Simulation summary

Formula & Space group & Case & Functional & Remark & Result \\
\hline
AgIn$_4$AlTe$_8$ & P$\bar{4}$2m, no. 111 & $\mathrm{Sb_{Te}}$ (next to 1 Ag and 2 In), 1-in-16 replacement & DD-RSH-CAM & doubtful & total spin moment m$_s$ of the cell 1 μ_B \\
FeGe$_5$N$_6$O$_3$ & P1, no. 1 & middle impurity pair & r2SCAN+rVV10 & - & total spin moment m$_s$ of the cell 8 μ_B; maximum local spin moment 3.493 μ_B \\
SrAuAs & P6$_3$/mmc, no. 194 & $\mathrm{Ge_{As}}$, 1-in-8 replacement & HSE & doubtful & total spin moment m$_s$ of the cell 0.250 μ_B; maximum local spin moment 0.026 μ_B \\
pyrochlore calcium pyrotantalate & - & $\mathrm{Sb_{Ca}}$, 1-in-8 replacement & r²SCAN & - & total spin moment m$_s$ of the cell 1 μ_B; maximum local spin moment 0.095 μ_B \\
LaAl$_3$O$_6$ & C2/c, no. 15 & $\mathrm{Hf_{La}}$, 1-in-4 replacement & vdW-DF-cx & doubtful: the moment doesn't fit the electron count, so bands are partly filled on this k-mesh & total spin moment m$_s$ of the cell 0.889 μ_B; maximum local spin moment 0.578 μ_B \\
BiIn$_3$Se$_6$ & P2$_1$/m, no. 11 & $\mathrm{Sn_{In}}$ (site 2 of 3), 1-in-12 replacement & r2SCAN+rVV10 & doubtful & total spin moment m$_s$ of the cell 0.333 μ_B; maximum local spin moment 0.064 μ_B \\
wurtzite beryllium oxide & P6$_3$mc, no. 186 & $\mathrm{P_{O}}$, dopant: P, 4.17% & r2SCAN-L & - & total spin moment m$_s$ of the cell 1 μ_B; maximum local spin moment 0.321 μ_B \\
InAl4P4As & Imm2 & neutral Al vacancy (site 2 of 4), 30-atom cell & r2SCAN+D3(BJ) & doubtful: the moment doesn't fit the electron count, so bands are partly filled on this k-mesh & total spin moment m$_s$ of the cell 2.29 μ_B; maximum local spin moment 0.354 μ_B \\
cubic hafnium pyrovanadate & Pa$\bar{3}$, no. 205 & $\mathrm{Ag_{V}}$, 1-in-8 replacement & r2SCAN+D3(BJ)-ATM & - & total spin moment m$_s$ of the cell 2 μ_B; maximum local spin moment 0.835 μ_B \\
L12 Pd$_3$Sn & Pm$\bar{3}$m, no. 221 & $\mathrm{Cr_{Sn}}$, 1-in-8 replacement & r²SCAN & doubtful: the moment doesn't fit the electron count, so bands are partly filled on this k-mesh & total spin moment m$_s$ of the cell 3.342 μ_B; maximum local spin moment 3.572 μ_B \\
BiSb3S3Te3 & - & Sn substituting for Bi in a sheet, 1 in 4 & r²SCAN & - & total spin moment m$_s$ of the cell 1 μ_B; maximum local spin moment 0.150 μ_B \\
SnGaF5 & C2/c & Au substituting for Sn, 1 in 4 & AM05 & - & total spin moment m$_s$ of the cell 1 μ_B; maximum local spin moment 0.505 μ_B \\
Al$_2$B$_4$N$_5$As & R3, no. 146 & $\mathrm{Cd_{Al}}$ (site 2 of 2), 1-in-8 replacement & optPBE-vdW & - & total spin moment m$_s$ of the cell 0.999 μ_B; maximum local spin moment 0.150 μ_B \\
Cs$_2$TlTiBr$_6$ & I4/mmm, no. 139 & $\mathrm{Cl_{Br}}$, 1-in-18 replacement & r²SCAN & - & total spin moment m$_s$ of the cell 3 μ_B; maximum local spin moment 0.948 μ_B \\
TiRuAl$_2$ & F$\bar{4}$3m, no. 216 & $\mathrm{Ru_{Al}}^{0}$ (next to 4 Al and 4 Ru), 32-atom supercell & DFT-LDA & doubtful: a missing or small moment may come from starting with too little spin, or none & total spin moment m$_s$ of the cell 0.000 μ_B; maximum local spin moment 0.000 μ_B \\
trirutile zinc tantalate & - & $\mathrm{C_{O}}$ (site 1 of 2), dopant: C, 8.33% & GGA-PBEsol & - & total spin moment m$_s$ of the cell 2 μ_B \\
NbVO$_5$ & Pnma, no. 62 & $\mathrm{Hf_{V}}$, 1-in-4 replacement & HLE16 & doubtful: the moment doesn't fit the electron count, so bands are partly filled on this k-mesh & total spin moment m$_s$ of the cell 0.609 μ_B; maximum local spin moment 0.235 μ_B \\
Ti$_4$CrC$_2$N$_3$ & R3m, no. 160 & $\mathrm{S_{N}}$ (site 1 of 3), 1-in-12 replacement & r2SCAN+rVV10 & doubtful & total spin moment m$_s$ of the cell 8.851 μ_B \\
LiNbO3-type magnesium titanate & R3c, no. 161 & $\mathrm{Ta_{Ti}}$, 1-in-8 replacement & HLE17 & - & total spin moment m$_s$ of the cell 1 μ_B; maximum local spin moment 0.239 μ_B \\
CsLaIn2I6 & R3 & Cd substituting for In (site 1 of 2), 25% Cd & optPBE-vdW & - & total spin moment m$_s$ of the cell 1 μ_B; maximum local spin moment 0.287 μ_B \\
K2HTiF7 & P21/m & Bi substituting for Ti, 1 in 4 & GGA-PBEsol & - & total spin moment m$_s$ of the cell 1 μ_B; maximum local spin moment 0.162 μ_B \\
KBa$_2$O$_6$I & R$\bar{3}$, no. 148 & $\mathrm{K_{Ba}}^{0}$, 30-atom supercell & GGA-PBEsol & - & total spin moment m$_s$ of the cell 0.939 μ_B; maximum local spin moment 0.105 μ_B \\
Na$_2$LaO$_6$I & R$\bar{3}$, no. 148 & $\mathrm{Cl_{O}}$, 1-in-18 replacement & GGA-PBEsol & - & total spin moment m$_s$ of the cell 1 μ_B; maximum local spin moment 0.154 μ_B \\
gadolinium fluorosulfide & P4/nmm, no. 129 & $\mathrm{F_{i}}^{0}$, 24-atom supercell & GGA-PBEsol & - & total spin moment m$_s$ of the cell 55.07 μ_B; maximum local spin moment 6.801 μ_B \\